Calculated properties

Crystal, Space group, System, Functional, Result
InSbTe2, R-3m, "(10-10) surface, 5.1 Å film", r2SCAN, surface energy 0.23 J m-2
Sn3GeO8, No. 47, "N at the O position (NO) (site 4 of 4), 1 in 16", r2SCAN, ΔE_sub 4.68 eV
In2Al2N3As, No. 6, "neutral Al-on-In antisite defect (AlIn) (site 2 of 4), 32-atom cell, from the pure elements", MACE-MPA-0 (machine-learned potential), formation enthalpy -2.30 eV
CaRuP(101) surface, No. 129, 10.4 Å film, PBEsol, density of states N(E) averaged over approximately EF ± 0.2 eV 0.700 states/eV per atom